Task: estimate the r2SCAN meta-GGA result for AlInN₃Sc [P3m1] (-0.75% uniaxial strain parallel to [11-20]).
Answer: ⟨ε⊥⟩ 0.189 %

Q: What does GGA-PBEsol give for AsI₂RbSr₂ [P-6m2]?
A: The CBM effective mass is 0.22 m0.